formula, system, theory, remark, result
clean Ru(0001) surface, "reaction Ru(dmbd)(CO)3 → Ru(dmbd)(CO)2* + CO* (Ru(dmbd)(CO)3 = tricarbonyl(2,3-dimethylbutadiene)ruthenium) at a full inhibitor layer of (dimethylamino)trimethylsilane (bound by SiMe3(NMe2) → SiC5H14N* + ½ H2; 1.9 per nm²), 1.57 nm² supercell, gas pressure 10 Pa", transition-state theory on r2SCAN+rVV10, "not checked against measurements; from a constrained structure, not a true saddle; the inhibitors move aside, over an unknown barrier; the rate leaves out the wait in a deeper state, so may be far too fast; the top may be a constrained point on the way into the layer; with estimated vibrations", "log10(net TOF / s⁻¹) at 150 °C, without competing reactions -12.0; log10(net TOF / s⁻¹) at 250 °C, without competing reactions -10.2; log10(net TOF / s⁻¹) at 350 °C, without competing reactions -8.9"
amorphous SiO2 with 4.1 OH/nm², "reaction MoOF4 → MoOF3* + F* at a full inhibitor layer of acetic acid (bound by AcOH + OH* → C2H3O2* + H2O; 3.4 per nm²), less one molecule per cell,, 1.45 nm² supercell", r2SCAN+rVV10, not checked against measurements; one patch of a glass that a learned potential made; the slab has a lower form, "ETS relative to the separated reactants 0.38 eV; activation barrier from the adsorbed state 1.48 eV; shift of the transition-state energy by the inhibitor, inhibited less uninhibited surface, each at its best site 0.63 eV; reaction energy from the separated reactants to the adsorbed products 0.14 eV"